{"formula": "amorphous InGaZnO4", "case": "Ga atom (bonded to 5 O; to 4 O without the defect; 2.49 Å from the defect) at interstitial H (charge -1; as a hydroxyl; nearest metals Ga at 2.2 Å, Ga at 2.5 Å, Ga at 2.7 Å, Zn at 2.8 Å and In at 3.0 Å)", "xc": "LAK on r²SCAN geometries", "remark": "such values missed their lab check; a learned potential made the glass; metals trap two of the electrons, and in HSE06 such forms are almost never as stable as charge +1; includes a lasting rearrangement of the glass; the sign means little, as η is near 1", "⁷¹Ga NMR quadrupolar coupling parameter C_Q [MHz]": 18.8}
{"formula": "amorphous Ga2O3", "case": "Ga atom (bonded to 5 O; 3.72 Å from the defect) at interstitial H (charge -1; as H on metal; nearest metals Ga at 1.6 Å, Ga at 2.0 Å, Ga at 2.7 Å, Ga at 2.8 Å and Ga at 3.2 Å)", "xc": "LAK on r²SCAN geometries", "remark": "such values missed their lab check; a learned potential made the glass; usually not the lowest form at this charge", "⁷¹Ga NMR quadrupolar coupling parameter C_Q [MHz]": -9.2}
{"formula": "a-In-Ga-O (cation ratio In:Ga = 1:5)", "case": "Ga atom (bonded to 5 O; 2.35 Å from the defect) at interstitial H (charge +1; as a hydroxyl; nearest metals Ga at 2.4 Å, Ga at 2.5 Å, In at 2.7 Å, Ga at 2.8 Å and Ga at 3.0 Å)", "xc": "r2SCAN", "remark": "such values missed their lab check; a learned potential made the glass", "⁷¹Ga NMR quadrupolar coupling parameter C_Q [MHz]": 7.5, "EFG tensor asymmetry": 0.64}
{"formula": "amorphous multicomponent oxide with In, Ga and Zn cations in a mole ratio of 2:2:1", "case": "Ga atom (bonded to 5 O at 1.88 to 2.02 Å), sample 7, generated by quenching, no defect introduced", "xc": "HSE06 on r²SCAN geometries", "remark": "such values missed their lab check; a learned potential made the glass", "⁷¹Ga NMR quadrupolar coupling parameter C_Q [MHz]": 7.9}
{"formula": "amorphous Ga-Zn oxide (Ga:Zn = 1:1)", "case": "Ga atom (bonded to 4 O; to 5 O without the defect; 3.98 Å from the defect) at interstitial H (charge -1; as H on metal; nearest metals Zn at 1.7 Å, Zn at 1.9 Å, Zn at 2.3 Å, Zn at 2.8 Å and Zn at 3.0 Å)", "xc": "LAK on r²SCAN geometries", "remark": "such values missed their lab check; a learned potential made the glass; usually not the lowest form at this charge; includes a lasting rearrangement of the glass", "⁷¹Ga NMR quadrupolar coupling parameter C_Q [MHz]": -24.2}
{"formula": "amorphous multicomponent oxide with In, Ga and Zn cations in a mole ratio of 2:1:2", "case": "Ga atom (bonded to 5 O at 1.90 to 1.95 Å), sample 3, generated by quenching, no defect introduced", "xc": "r2SCAN", "remark": "such values missed their lab check; a learned potential made the glass", "⁷¹Ga NMR quadrupolar coupling parameter C_Q [MHz]": 19.0, "EFG tensor asymmetry": 0.04}
{"formula": "amorphous multicomponent oxide with In, Ga and Zn cations in a mole ratio of 2:3:1", "case": "Ga atom (bonded to 4 O; 3.60 Å from the defect) at an O vacancy holding one H (charge +1; as H on metal; the missing O was bonded to 1 In and 2 Ga; nearest metals Ga at 1.7 Å, In at 2.0 Å, Ga at 2.8 Å, Ga at 2.9 Å and Ga at 3.3 Å)", "xc": "HSE06 on r²SCAN geometries", "remark": "such values missed their lab check; a learned potential made the glass", "⁷¹Ga NMR quadrupolar coupling parameter C_Q [MHz]": 22.3}
{"formula": "amorphous In-Ga-Zn oxide (In:Ga:Zn = 1:1:2)", "case": "Ga atom (bonded to 4 O; 3.75 Å from the defect) at interstitial H (charge -1; as a hydroxyl; nearest metals Zn at 2.4 Å, Zn at 2.5 Å, Zn at 2.6 Å, In at 2.8 Å and Zn at 3.1 Å)", "xc": "r2SCAN", "remark": "such values missed their lab check; a learned potential made the glass; it may ionize in a larger cell; metals trap two of the electrons, and in HSE06 such forms are almost never as stable as charge +1", "⁷¹Ga NMR quadrupolar coupling parameter C_Q [MHz]": -17.5, "EFG tensor asymmetry": 0.41}